Computed values

- BaNiSn2Ge (I4mm): DFT-r2SCAN interband part of Im ε(ω) at a photon energy of 3 eV 14, interband part of Im ε(ω) at a photon energy of 5 eV 6.8
- Ba2YS3 (P-3m1): r2SCAN+rVV10 interband part of Im ε(ω) at a photon energy of 3 eV 0.15, interband part of Im ε(ω) at a photon energy of 5 eV 3.1